First-principles data

Calculations on Ni(CO)₂* → Ni(CO)* + CO* on the Ni/Si-terminated NiSi(010) surface (b < a < c) with r2SCAN+rVV10//rev-vdW-DF2 (remark: this method puts whole depositions too far uphill) yield a reaction energy (each species adsorbed separately) of -0.32 eV.